SevenNet-l3i5 (machine-learned potential) gives Ca5S4Se (space group C2/m, no. 12) an average volume per atom of 24 Å³ per atom.